A P substitutional on O (P_{O}) in wurtzite BeO (P6_3mc, #186) was studied in HSE06 (remark: not checked against measurements), where its full width at half maximum of the emission band at 300 K for electron capture at charge 0 equals 0.85 eV.
Within DD-RSH-CAM, a Pb substitutional on C (Pb_{C}) in β-SiC is found to have a FWHM at 300 K of the luminescence from hole capture by a centre of charge 0 of 0.41 eV.